DFT results

| compound | case | functional | distance from the S solute to the nearest Co atom [Å] | distance from the S solute to the nearest Si atom [Å] | Bader charge of the S solute [e] | site volume of the S solute from Voronoi tessellation [Å^3] |
|---|---|---|---|---|---|---|
| S substituting for Si at the Σ9 (221)[1-10] symmetric tilt grain boundary in fluorite CoSi2 | most stable site, solute coverage of 1 atom per 1.27 nm² | r2SCAN | 2.13 | 2.23 | -0.91 | 14.3 |